Within r2SCAN, a Zn atom (bonded to 4 O; 2.70 Å from the defect) at interstitial H (charge +1; as a hydroxyl; nearest metals Ga at 2.4 Å, Zn at 2.5 Å, Zn at 2.7 Å, Zn at 2.7 Å and Zn at 3.2 Å) in low-density a-InGaZnO₄ model with ρ = 4.75 g·cm⁻³ (remark: such values missed their lab check; a learned potential made the glass) is found to have a quadrupole coupling C_Q of ⁶⁷Zn of 28.4 MHz and a field-gradient asymmetry η of 0.46.